- GaTa4Te4S4 (F-43m): GGA-PBE volume 25 Å³ per atom
- Na4VO4F (P21): GGA-PBE volume 16 Å³ per atom
- YGa<sub>2</sub> (P6/mmm): r²SCAN shear modulus 63 GPa, Young's modulus 151 GPa
- SrCa<sub>2</sub>MoO<sub>6</sub> (P-1): r²SCANh calculated least direct gap 3.76 eV, density 4.14 g/cm³, energy above competing phases 58 meV/atom